Calculated properties

[harmonic transition-state theory on optB88-vdW//rev-vdW-DF2] reaction Ni(Me-amd)2* + H* → Ni(Me-amd)* + HMe-amd* on Al-terminated Ni2Al3(10-11), HMe-amd: N,N'-dimethylacetamidine, Me-amd: N,N'-dimethylacetamidinate (remark: the same calculation in rev-vdW-DF2 missed its lab check on barriers; the saddle is only one stage's, and another may be higher; a lower path, on which other bonds change too, may exist; the barrier may be far too high, as the path may not begin at the reactant's lowest pose; DFT didn't follow the whole path): lg(kf/s⁻¹) at 200 °C, site-normalised, unit coverages = -3.7, lg(kf/s⁻¹) at 300 °C, site-normalised, unit coverages = -0.9, lg(kf/s⁻¹) at 400 °C, site-normalised, unit coverages = 1.0, base-10 logarithm of the per-site reverse rate constant in s⁻¹ at 300 °C and unit coverages = -3.6